DFT results

| Formula | Space group | System | Method | Remark | Result |
|---|---|---|---|---|---|
| monoclinic ZrO2 | P21/c | Pd on Zr's site, charge -1, spin 1/2, about C1 symmetry, nucleus: Zr with 7 O at 2.00 to 2.32 Å, 3.94 Å from the atom with the most spin | r²SCAN on HSE06 geometries | hardly checked against measurements for such a metal; the isotropic part is numerically unsure by about 3 MHz; the isotropic part lacks core polarization; in a test radical the isotropic part was over 25% off the all-electron value | isotropic ⁹¹Zr HFCC -4.71 MHz |
| alpha-AlF$_{3}$ (01$\bar{1}$2) slab with one surplus AlF$_{3}$ formula unit on the surface | - | reaction Al* + 3 F* + iPrOH(g) → AlF2(OiPr)(g) + HF(g) at the added Al atom (originally bonded to 5 F), 1.92 nm² cell | r²SCAN+rVV10 | this method missed its lab check on which materials etch | total reaction energy per atom removed 3.98 eV |